First-principles data

Calculations on the surface reaction CH2CHCH_ads → CHCHCH_ads + H_ads on single-crystal Cu(111) with harmonic transition-state theory on rev-vdW-DF2 (remark: this method missed its lab check on barriers) yield a log10 of the forward rate constant in s⁻¹ (200 °C) of 3.4, a log10 of the forward rate constant in s⁻¹ (300 °C) of 5.1, a log10 of the forward rate constant in s⁻¹ (400 °C) of 6.3 and a log10 of the backward rate constant in s⁻¹ (300 °C, per site at unit coverages) of 8.2.
With r²SCAN+rVV10, we obtain for a stack of α-In2Se3-type In2S3 (fourfold side down), α-In2Se3-type In2S3 (fourfold side down) and α-In2Se3-type In2S3 (fourfold side up) (bottom to top) in AbBcA BaAcB AcBbA stacking (anion positions in capital letters, lowest atomic plane first) (remark: not checked against measurements; rough, as the gap is nearly or fully closed) a mean electrostatic potential at layer 2's atoms minus layer 1's (from the bottom) of -1484.8 mV, an electron transfer upward from layer 1 to layer 2 of -3.99 ×10¹² cm⁻², a mean electrostatic potential at layer 3's atoms minus layer 2's (from the bottom) of 40.3 mV and an electron transfer upward from layer 2 to layer 3 of -1.13 ×10¹² cm⁻².
Calculations on HNMe2 adsorbed on hydroxylated monoclinic HfO2(-111), with 2.3 terminal OH, 2.3 bridging OH and 2.3 H2O per nm² (coverage 0.76 per nm², intact) with r²SCAN+rVV10 (remark: not checked against measurements) yield an adsorption energy (negative if bound) of -1.29 eV.
With r²SCAN-D4//ωB97X-D3(BJ), we obtain for the reactant-complex minimum on the gas-phase potential energy surface for the oxidative addition MoCl4 + N2H4 → Mo(NH2)2Cl4 (triplet spin state) (remark: not checked against measurements) an enthalpy at 298 K relative to the separated reactants of -116.3 kJ/mol.
With DFT (LDA), we obtain for anatase TiO2:Ga,P (1 Ga and 1 P at Ti sites, 16-formula-unit cell) (stress-free P1 cell, most stable atomic arrangement found, axes from the ideal anatase lattice (a ≤ b), evaluated for a single domain at 0 K with strain clamped) (remark: the same calculation in r2SCAN+rVV10 missed its lab check; the cell is polar, so this may be a frozen ferroelectric's response) a permittivity between fields of ±1 MV/cm (along b) of 42.3, a polarization induced by 1 MV/cm (along b, in the stiffer sense) of 3.64 μC/cm², an energy density stored at 1 MV/cm (along b, in the stiffer sense) of 1.81 J/cm³, a polarization induced by 1 MV/cm (along b, in the softer sense) of 3.67 μC/cm² and an energy density stored at 1 MV/cm (along b, in the softer sense) of 1.83 J/cm³.
With DFT (r2SCAN), we obtain for the point defect Cr(i) in rutile titania (remark: a lower state may be missing) a unpaired electrons (charge +6) of 0.0, a unpaired electrons (charge +4) of 2, a unpaired electrons (charge +3) of 3, a unpaired electrons (charge +2) of 2, a local moment on the Cr atom (charge +4, in its PAW sphere) of 1.76 μB and a local moment on the Cr atom (charge +3, in its PAW sphere) of 2.45 μB.
Calculations on an interstitial N2 molecule in a-InZnO with In:Zn = 1:3 (void-adjacent site where it sits as molecular N2 in charge state 0, one N bonded to Zn at 2.50 Å and the other to no metal, EF at the CBM, relative to N2 gas) with DFT (r2SCAN) (remark: a learned potential made the glass; not checked against measurements; without dispersion; one site in one model) yield a formation energy (charge 0) of 1.03 eV.
Calculations on As(i) migration in zincblende gallium(III) phosphide (space group No. 216) (path: the lowest for long-range travel, charge -1) with DFT-PBEsol (remark: a rival form or path lies close; not checked against measurements) yield a migration volume (positive if pressure raises the barrier) of -0.3 Å³, a slope of the migration barrier with tensile biaxial strain in the (001) plane (minimum over orientations) of -43 meV/%, a slope of the migration barrier with tensile biaxial strain in the (001) plane (maximum over orientations) of 91 meV/%, a slope of the migration barrier with tensile strain under uniaxial stress along [110] (minimum over orientations) of -21 meV/% and a slope of the migration barrier with tensile strain under uniaxial stress along [110] (maximum over orientations) of 105 meV/%.